First-principles data

| Crystal | Theory | Remark | Result |
|---|---|---|---|
| amorphous C-Si-H (20 at.% Si and 8 at.% H, balance C, ρ = 2.715 g/cm³) | r2SCAN+rVV10 | a learned potential made the glass; this method failed its lab check; its conductivities tend to be low | thermal conductivity (Allen-Feldman, 100 K) 0.401 W m⁻¹ K⁻¹; thermal conductivity (Allen-Feldman, 150 K) 0.668 W m⁻¹ K⁻¹; thermal conductivity (Allen-Feldman, 200 K) 0.892 W m⁻¹ K⁻¹; thermal conductivity (Allen-Feldman, 250 K) 1.07 W m⁻¹ K⁻¹; thermal conductivity (Allen-Feldman, 400 K) 1.40 W m⁻¹ K⁻¹; thermal conductivity (Allen-Feldman, 500 K) 1.53 W m⁻¹ K⁻¹ |
| amorphous Ti61Hf31Pb8 oxide | r2SCAN+rVV10 | a learned potential made the glass; this method failed its lab check; its conductivities tend to be low | thermal conductivity (Allen-Feldman, 600 K) 1.08 W m⁻¹ K⁻¹ |
| amorphous Al0.71Ti0.29O1.645 | r2SCAN+rVV10 | a learned potential made the glass; this method failed its lab check; its conductivities tend to be low | thermal conductivity (Allen-Feldman, 600 K) 1.73 W m⁻¹ K⁻¹ |
| amorphous Zn0.62In0.17Ge0.15Ga0.06O1.265 | r2SCAN+rVV10 | a learned potential made the glass; this method failed its lab check; its conductivities tend to be low | thermal conductivity (Allen-Feldman, 600 K) 0.823 W m⁻¹ K⁻¹ |
| amorphous La0.53Si0.3Ta0.17O1.82 | r2SCAN+rVV10 | a learned potential made the glass; this method failed its lab check; its conductivities tend to be low | thermal conductivity (Allen-Feldman, 600 K) 0.699 W m⁻¹ K⁻¹ |
| amorphous C-H-Si-N (20 at.% H, 16 at.% Si and 13 at.% N, balance C, ρ = 2.572 g/cm³) | r2SCAN+rVV10 | a learned potential made the glass; the alloy has partly unmixed; this method failed its lab check; its conductivities tend to be low | thermal conductivity (Allen-Feldman, 100 K) 0.435 W m⁻¹ K⁻¹; thermal conductivity (Allen-Feldman, 150 K) 0.720 W m⁻¹ K⁻¹; thermal conductivity (Allen-Feldman, 200 K) 0.954 W m⁻¹ K⁻¹; thermal conductivity (Allen-Feldman, 250 K) 1.14 W m⁻¹ K⁻¹; thermal conductivity (Allen-Feldman, 400 K) 1.47 W m⁻¹ K⁻¹; thermal conductivity (Allen-Feldman, 500 K) 1.60 W m⁻¹ K⁻¹ |
| amorphous In0.11Ag0.07Te0.3Se0.52 | r2SCAN+rVV10 | a learned potential made the glass; this method failed its lab check; its conductivities tend to be low | thermal conductivity (Allen-Feldman, 600 K) 0.158 W m⁻¹ K⁻¹ |
| amorphous Zr62Ti38 oxide | r2SCAN+rVV10 | a learned potential made the glass; this method failed its lab check; its conductivities tend to be low | thermal conductivity (Allen-Feldman, 600 K) 1.27 W m⁻¹ K⁻¹ |
| amorphous Zn0.51Si0.3W0.19O1.68 | r2SCAN+rVV10 | a learned potential made the glass; this method failed its lab check; its conductivities tend to be low | thermal conductivity (Allen-Feldman, 600 K) 0.643 W m⁻¹ K⁻¹ |
| amorphous Si66Ca34 oxynitride with 19% N | r2SCAN+rVV10 | a learned potential made the glass; this method failed its lab check; its conductivities tend to be low | thermal conductivity (Allen-Feldman, 600 K) 1.04 W m⁻¹ K⁻¹ |
| amorphous H-B-N-Si (29 at.% B, 21 at.% N and 20 at.% Si, balance H, ρ = 1.978 g/cm³) | r2SCAN+rVV10 | a learned potential made the glass; this method failed its lab check; its conductivities tend to be low | thermal conductivity (Allen-Feldman, 600 K) 0.861 W m⁻¹ K⁻¹ |
| amorphous HfYOxNy (Hf:Y = 67:33, O:N = 78:22) | r2SCAN+rVV10 | a learned potential made the glass; this method failed its lab check; its conductivities tend to be low | thermal conductivity (Allen-Feldman, 600 K) 0.933 W m⁻¹ K⁻¹ |